DFT results

When Te substituting for Bi (TeBi) (8-fold site) in orthorhombic Ba$_{2}$ZnBi$_{2}$ [No. 36] (1 out of 12) is calculated with vdW-DF3-opt2, the calculated HOMO-LUMO gap is 0.000 eV.
When monoclinic Pb$_{2}$CdSnSe$_{4}$ [No. 10] is calculated with HSE06, the calculated HOMO-LUMO gap is 0.057 eV.
We ran vdW-DF-cx on tetragonal RuAl$_{2}$ [No. 139] and found that its calculated HOMO-LUMO gap is 0.000 eV.
When Be on a lattice site (BeSi) (site 2 of 3) in open-framework Si (Si24) (2.78% Be substitution) is calculated with revTPSS, the calculated HOMO-LUMO gap is 0.000 eV.
When the point defect In_Sn in Cu2HgSnSSe3 [Cm] (1/4 substitution) is calculated with r2SCAN+D3(BJ)-ATM, the calculated HOMO-LUMO gap is 0.000 eV.
We ran HSE06 on a neutral N vacancy in pyrite-type PdN2 [Pa-3] (48-atom cell) and found that its calculated HOMO-LUMO gap is 0.000 eV.
We ran MS-B86bl on Ir substituting for Si (IrSi) in orthorhombic Si$_{2}$CN$_{4}$ [No. 41] (12.5% Ir substitution) and found that its calculated HOMO-LUMO gap is 0.561 eV.
When a neutral As-on-P antisite (AsP) (site 1 of 3) in orthorhombic In$_{7}$NP$_{3}$As$_{3}$ [No. 44] (28 atoms/cell) is calculated with sX-LDA, the calculated HOMO-LUMO gap is 0.131 eV.